{"formula": "hydroxylated β-Ga2O3(010) surface with 5.8 terminal and 5.8 bridging OH groups per nm²", "case": "C atom (in C2H6Al; bonded to 3 H and Al; C-Al 1.99 Å) of the adsorbed product of the step O-H* + AlMe3 → O-AlMe2* + CH4, coverage 0.73 per nm²", "xc": "HSE06 ΔSCF on r²SCAN+rVV10 geometries", "remark": "its lab check passed, but had no case like this; the product may have lower forms", "EB(C 1s) (adsorbate-free surface E_vac = 0, calibrated to one experimental line) [eV]": 287.97}
{"formula": "O_i near the a-HfO2/a-Al2O3 interface", "case": "3.2 Å into the amorphous HfO2 from interface 2, bonded to 1 Al + 1 Hf + 1 O at charge +2, bonded to 1 Al + 2 Hf at charge -2", "xc": "r2SCAN meta-GGA", "remark": "one site in one model; includes a wider rearrangement of the stack; not converged with the cell's size; its depth differs with its charge; the same calculation in HSE06 missed its lab check", "defect effective U parameter centered on charge state +1 [eV]": 0.74}
{"formula": "bare β-Si3N4(0001)", "case": "Cl atom (in Cl2Si; bonded to Si, and to Si of the surface) of the adsorbed product of the step SiCl3* → SiCl2* + Cl* (earlier: Si2Cl6 dissociates at its bond to SiCl3; SiCl3 = trichlorosilyl), coverage 0.67 per nm²", "xc": "PBEsol ΔSCF on r²SCAN+rVV10 geometries", "remark": "its lab check passed, but had no case like this; the surface is metastable, as it has a lower form; the product may have lower forms", "EB(Cl 2p3/2) (adsorbate-free surface E_vac = 0, calibrated to one experimental line) [eV]": 205.82}
{"formula": "reaction Ru(C2H5)Cp(CO)2* → Ru(C2H5)Cp(CO)* + CO* on Ru(0001) precovered with 3.1 C2H5 per nm²", "case": "1.59 nm² cell", "xc": "rev-vdW-DF2", "remark": "this method missed its lab check on clean surfaces' barriers; the barrier may be too high, as the path starts above the reactants' lowest state; any barrier to entering the layer is left out", "ETS relative to the gas-phase reactant [eV]": -2.16}
{"formula": "single Mo adatom at a densely packed step edge of Pt(100)", "xc": "r²SCAN+rVV10", "remark": "the adatom is metastable, as it's lower once it enters or rearranges the surface; functionals disagree on its spin", "d(Pt)_min at the bottom of the step [Å]": 2.48, "Bader charge at the foot of the step [e]": 1.14, "Hirshfeld local magnetic moment magnitude at the bottom of the step [Bohr magnetons]": 1.05}
{"formula": "initially bare rutile TiO2(110), after adsorbing 5.2 HBr per nm²", "case": "1.15 nm² cell", "xc": "r²SCAN+rVV10", "remark": "a rebuilt layer, which a real surface needn't reach; from a provisional projection; sensitive to the slab's thickness", "mean ICOHP of the intact Ti–O back bonds before modification, for surface Ti bonded to 1 Br of the added atoms [eV]": -4.24}
{"formula": "unsupported (0001)-oriented slab of 4 cation layers from the P-3m1 hexagonal polymorph of La2O3", "case": "indexed on a 3.9 × 3.9 × 6.1 Å cell, 2×2 cell, with 1 H2O taken up on each face per 53 Å² cell", "xc": "HSE06 on r²SCAN+rVV10 geometries", "remark": "this method missed its lab check; it may have no barrier to the lower form; sensitive to the arrangement of H; only metastable; the k-mesh can miss a band edge", "ionisation energy I from bulk Ev (mean of top and bottom faces) [eV]": 5.69}
{"formula": "In-Ga-O in the amorphous phase (In:Ga at. ratio 1:5)", "case": "O atom (bonded to 2 In and 1 Ga at 1.93 to 2.25 Å), defect-free, quenched sample 3", "xc": "r²SCAN with semicore states", "remark": "such values missed their lab check; a learned potential made the glass", "¹⁷O quadrupole coupling constant (C_Q) [MHz]": -2.57}
{"formula": "amorphous SiO2 with 4.1 OH per nm²", "case": "band of the O-H stretch of weakly hydrogen-bonded OH bonded to Si (one mode per cell) at the reacting site before the step O-H* + O-Ru(C5H5)* → (O)2Ru* + CpH (earlier: RuCp2 binds at O-H and loses Cp as CpH), 1.5 nm² cell", "xc": "r²SCAN+rVV10", "remark": "not checked against measurements; one small patch, and a learned potential made the glass", "IIR per cell (E ⊥ surface) [km/mol]": 0.2}
{"formula": "gaseous Fe(PF3)3", "case": "name: tris(trifluorophosphine)iron", "xc": "G0W0@ωB97X-D3(BJ)//ωB97X-D3(BJ)", "remark": "not checked against measurements", "binding energy of occupied level 13, counted from the highest, with levels of like energy grouped [eV]": 19.3, "binding energy of occupied level 14, counted from the highest, with levels of like energy grouped [eV]": 22.5, "binding energy of occupied level 15, counted from the highest, with levels of like energy grouped [eV]": 22.6, "binding energy of occupied level 16, counted from the highest, with levels of like energy grouped [eV]": 38.2, "binding energy of occupied level 17, counted from the highest, with levels of like energy grouped [eV]": 39.7}
{"formula": "α-Al2O3", "sg": "R-3c", "case": "interstitial Pt, charge +1, spin 1/2, about C1 symmetry, nucleus: O with 4 Al at 1.91 to 2.06 Å and 1 Pt at 2.23 Å, 2.23 Å from the atom with the most spin", "xc": "HSE06 hybrid DFT", "¹⁷O Fermi contact term [MHz]": -65.2, "anisotropic ¹⁷O hyperfine coupling constant b (A∥ = a + 2b) [MHz]": -14.1, "¹⁷O NQCC [MHz]": 2.36, "η": 0.79, "spin density integrated over the atom's Voronoi cell [electrons]": 0.085, "site-projected net spin of s character (PAW sphere) [electrons]": 0.008}
{"formula": "Al3Ir", "sg": "P6_3/mmc, #194", "case": "unsupported nanowire of diameter 0.56 nm with its axis along [10-10], made, 12 atoms per repeat, as Al9Ir3", "xc": "PBEsol on rescaled r²SCAN geometries", "remark": "partly reconstructed from the ideal cut", "calculated band gap energy Eg [eV]": 0.12}
{"formula": "diffusion of the Si vacancy along the (114)[1-10] symmetric tilt grain boundary in C11b WSi2", "xc": "RPBE", "remark": "not checked against measurements", "energy change on moving the defect from bulk WSi2 to the boundary (negative if energetically favourable) [eV]": -1.50}
{"formula": "reaction ScI3* + SiH3* → ScI2* + SiH3I* on Sc/Si-terminated ScSi(010) (axes c < a < b)", "xc": "rev-vdW-DF2", "remark": "this method puts whole depositions too far uphill; a pose with a barely broken bond is lower", "ΔEr (each adsorbed species calculated separately) [eV]": 1.63}
{"formula": "GaP (F-43m) with 6.25% of the Ga atoms replaced by Sn (1.5×10²¹ cm⁻³)", "case": "periodic array of neutral dopants, at the undoped r2SCAN lattice, no spin-orbit coupling", "xc": "LAK on r²SCAN geometries", "remark": "not checked against measurements; the sampled k-points may miss some valleys", "Fermi level referenced to the CBM in the charged, jellium-compensated undoped cell with as many conduction electrons [eV]": 0.306}
{"formula": "tungsten disulphide (WS2)", "case": "recoil event initiated on the sulfur sublattice, 2H polytype, bonded to 3 W, 168-atom cell at 0 K, at r2SCAN+rVV10's lattice, kicked about 3° off [11-20], 47° from pointing at a bonded neighbour, on a line that passes 0.2 Å from the S atom 3.2 Å ahead", "xc": "r²SCAN molecular dynamics", "remark": "not checked against measurements", "minimum recoil energy to leave any persistent lattice defect [eV]": 23.7, "threshold displacement energy for Frenkel pair formation (not necessarily involving the struck atom) [eV]": 23.7}